Computed values

## an O vacancy near the interface of GeO2 on Ge(110), 0.3 Å into the amorphous GeO2 from interface 1, at a site bonded to 2 Ge
HISS results
remark: one site in one model; one charge is only metastable; the carrier is trapped on other atoms nearby; a charge may be bound only by the small cell; the same calculation in HSE06 missed its lab check
transition level above valence band of Ge (-1/-2): -0.24 eV

## a Ge vacancy near the interface of Al2O3 on Ge(001), 3.3 Å into the Ge from interface 1, the upper (001) face of Ge against Al2O3, at a site bonded to 4 Ge
DFT (r2SCAN) results
remark: one site in one model; one charge is only metastable; not converged with the cell's size; the same calculation in HSE06 missed its lab check
transition level above valence band of Ge (-2/-3): 0.53 eV
transition level above valence band of Ge (-3/-4): 0.78 eV

## interstitial H near the interface of pseudomorphic Ge on Si(001), 7.3 Å into the Ge from interface 1, bonded to 2 Ge at charge +1, bonded to 1 Ge at charge -1
TASK results
remark: one site in one model; one charge is only metastable; the same calculation in HSE06 missed its lab check
transition level above valence band of Ge (+1/-1): -0.03 eV

## a Ge vacancy near the interface of SiO2 on Ge(001), 7.7 Å into the Ge from interface 1, at a site bonded to 4 Ge
hybrid DFT (HSE06) results
remark: one site in one model; not converged with the cell's size; this method missed its lab check
transition level above valence band of Ge (-1/-2): 0.14 eV
transition level below conduction band of Ge (-1/-2): 0.53 eV
transition level above valence band of amorphous SiO2 (-1/-2): 3.54 eV
transition level below conduction band of amorphous SiO2 (-1/-2): 3.93 eV
transition level above valence band of Ge (-2/-3): 0.66 eV
transition level below conduction band of Ge (-2/-3): 0.00 eV

## H interstitial near the Ge(001) interface with HfO2, d = 3.9 Å into Ge from interface 1, upper HfO2/Ge(001) face, 1-fold Ge coordination for q = +1, 1-fold for q = -1
hybrid DFT (HSE06) results
remark: one site in one model; a metastable level; its depth differs with its charge; this method missed its lab check
transition level above valence band of Ge (0/-1): 0.30 eV
transition level below conduction band of Ge (0/-1): 0.37 eV
transition level above valence band of amorphous HfO2 (0/-1): 2.14 eV
transition level below conduction band of amorphous HfO2 (0/-1): 3.42 eV